compound, space group, functional, theoretical Eg^dir [eV]
S (sulfur), P3_121, PBE+D4, 1.931
Sc3Al2N5, C2/m, DFT (r2SCAN), 1.965